Computed values

zinc-blende Si0.5Ge0.5 (space group F-43m), Cu substituting for Si (Cu(Si)), an ordered alloy, charge 0, spin 1/2, about Cs symmetry, nucleus: Ge with 1 Cu at 2.39 Å and 3 Si at 2.39 to 2.40 Å, with the most spin by HSE (remark: not the lowest state that a search found; not HSE06's ground state; probably depends on the cell's size; a mean over unlike nuclei or directions; sensitive to the k-mesh) -> net spin on the atom (in its Voronoi cell) 0.219 electrons, net s spin on the atom (in its PAW sphere) 0.020 electrons, net p spin on the atom (in its PAW sphere) 0.122 electrons
α-quartz silica (space group P3221), O self-interstitial adjacent to Hf substituting for Si (O(i)–Hf(Si)), charge -1, spin 1/2, about C1 symmetry, nucleus: Hf with 5 O at 1.94 to 2.05 Å, part of the defect, 2.04 Å from the atom with the most spin by DD-PBE0 on HSE06 geometries -> net spin on the atom (in its Voronoi cell) -0.025 electrons
zinc-blende gallium phosphide, Ga self-interstitial (Ga(i)), charge 0, spin 1/2, about Cs symmetry, nucleus: P with 4 Ga at 2.35 to 2.36 Å, 5.31 Å from the atom with the most spin, mean of 2 alike by DD-PBE0 on HSE06 geometries (remark: this charge is never the stable one; the state is in doubt) -> net spin on the atom (in its Voronoi cell) 0.012 electrons
zinc-blende InP (space group F-43m), vacancy of P, charge 0, spin 1/2, about D2d symmetry, nucleus: P with 4 In at 2.55 to 2.57 Å, 2.57 Å from the atom with the most spin, mean of 8 alike by r2SCAN on HSE06 geometries (remark: this charge is never the stable one; a mean over unlike nuclei or directions) -> net spin on the atom (in its Voronoi cell) 0.042 electrons
diamond cubic silicon, interstitial C (C(i)), charge +1, spin 1/2, about C2v symmetry, nucleus: Si with 1 C at 1.85 Å and 3 Si at 2.34 to 2.45 Å, 1.85 Å from the atom with the most spin, mean of 2 alike by PBEsol on HSE06 geometries (remark: another electronic state than HSE06's) -> net spin on the atom (in its Voronoi cell) 0.017 electrons
3C-silicon carbide (space group F-43m), vacancy on the Si sublattice adjacent to N substituting for C (V(Si)–N(C)), 3C polytype, charge 0, spin 3/2, about C3v symmetry, nucleus: Si with 4 C at 1.88 to 1.89 Å, 4.61 Å from the atom with the most spin, mean of 6 alike by PBEsol on HSE06 geometries (remark: a state with opposed spins is lower; not HSE06's ground state) -> net spin on the atom (in its Voronoi cell) 0.007 electrons
wurtzite gallium nitride, interstitial Ti (Ti(i)), charge +1, spin 3/2, about C3v symmetry, nucleus: Ti with 6 N at 2.18 to 2.38 Å and 6 Ga at 2.34 to 2.56 Å, part of the defect and with the most spin by HSE (remark: the ground state is unsure) -> net spin on the atom (in its Voronoi cell) 1.954 electrons, net s spin on the atom (in its PAW sphere) 0.015 electrons, net p spin on the atom (in its PAW sphere) 0.019 electrons, net d spin on the atom (in its PAW sphere) 1.849 electrons
ordered Hf0.5Zr0.5O2 (space group Pc), interstitial H (H(i)), polar orthorhombic phase, Hf and Zr in alternate (001) planes, charge 0, spin 1/2, about C1 symmetry, nucleus: Zr with 7 O at 2.10 to 2.29 Å and 1 H at 2.56 Å, with the most spin by r2SCAN on HSE06 geometries (remark: this charge is never the stable one) -> net spin on the atom (in its Voronoi cell) 0.319 electrons
alpha-Al2O3 (space group R-3c), Si on Al's site next to interstitial H, charge +1, spin 1/2, about C1 symmetry, nucleus: Si with 6 O at 1.76 to 1.88 Å, part of the defect, 3.61 Å from the atom with the most spin by r2SCAN on HSE06 geometries (remark: this charge is never the stable one) -> net spin on the atom (in its Voronoi cell) 0.003 electrons
monoclinic hafnia (space group P21/c), Co substituting for Hf (Co(Hf)), charge +2, spin 3/2, about C1 symmetry, nucleus: Hf with 7 O at 2.02 to 2.30 Å, 3.85 Å from the atom with the most spin by r2SCAN on HSE06 geometries (remark: a lower, rearranged state exists; the ground state is unsure) -> net spin on the atom (in its Voronoi cell) -0.020 electrons
monoclinic ZrO2 (space group P21/c), interstitial Zr, charge -1, spin 1/2, about C1 symmetry, nucleus: Zr with 7 O at 2.14 to 2.31 Å and 1 Zr at 2.67 Å, with the most spin by HSE -> net spin on the atom (in its Voronoi cell) 0.305 electrons, net s spin on the atom (in its PAW sphere) 0.030 electrons, net p spin on the atom (in its PAW sphere) 0.004 electrons, net d spin on the atom (in its PAW sphere) 0.207 electrons, net f spin on the atom (in its PAW sphere) 0.001 electrons
ZB gallium arsenide, interstitial H (H(i)), charge 0, spin 1/2, about C3v symmetry, nucleus: Ga with 1 H at 1.68 Å and 3 As at 2.43 Å, 3.39 Å from the atom with the most spin by DD-PBE0 on HSE06 geometries (remark: this charge is never the stable one) -> net spin on the atom (in its Voronoi cell) 0.124 electrons
Si2N2O (space group Cmc21), interstitial H next to interstitial H, charge +1, spin 1/2, about C1 symmetry, nucleus: Si with 1 O at 1.61 Å and 3 N at 1.70 to 1.82 Å, 3.35 Å from the atom with the most spin by DD-PBE0 on HSE06 geometries (remark: this charge is never the stable one) -> net spin on the atom (in its Voronoi cell) 0.000 electrons
rutile SnO2 (space group P42/mnm), vacancy of Sn, charge -1, spin 1/2, about C1 symmetry, nucleus: Sn with 6 O at 1.92 to 2.25 Å, 3.0 Å from the atom with the most spin by r2SCAN on HSE06 geometries (remark: the state is in doubt) -> net spin on the atom (in its Voronoi cell) -0.002 electrons
diamond-cubic germanium (space group Fd-3m), substitutional N atom (N(Ge)), at the measured lattice, charge 0, spin 1/2, about C3v symmetry, nucleus: Ge with 4 Ge at 2.45 to 2.47 Å, 6.35 Å from the atom with the most spin, mean of 6 alike by r2SCAN on HSE06 geometries (remark: probably depends on the cell's size; sensitive to the k-mesh) -> net spin on the atom (in its Voronoi cell) 0.010 electrons
beta-Si3N4 (space group P63/m), interstitial Ta, charge -2, spin 1/2, about C1 symmetry, nucleus: Si with 4 N at 1.78 to 1.83 Å, 2.58 Å from the atom with the most spin by DD-PBE0 on HSE06 geometries (remark: a lower, rearranged state exists) -> net spin on the atom (in its Voronoi cell) 0.002 electrons
InGaZnO4 (space group P2/m), vacancy of In, Ga and Zn ordered in rows, charge -2, spin 1/2, on the In site with 6 O at a mean 2.19 Å, about Cs symmetry, nucleus: In with 6 O at 2.13 to 2.23 Å, 5.07 Å from the atom with the most spin, mean of 2 alike by PBEsol on HSE06 geometries -> net spin on the atom (in its Voronoi cell) 0.000 electrons
wurtzite zinc oxide, vacancy on the Zn sublattice adjacent to Sn substituting for Zn (V(Zn)–Sn(Zn)), charge +2, spin 1, about Cs symmetry, nucleus: Sn with 5 O at 1.93 to 2.33 Å, part of the defect, 4.42 Å from the atom with the most spin by HSE -> net spin on the atom (in its Voronoi cell) 0.000 electrons
anatase titanium dioxide, Fe substituting for Ti (Fe(Ti)), charge -2, spin 2, about D2d symmetry, nucleus: Ti with 6 O at 1.87 to 2.02 Å, 3.02 Å from the atom with the most spin, mean of 4 alike by r2SCAN on HSE06 geometries -> net spin on the atom (in its Voronoi cell) -0.009 electrons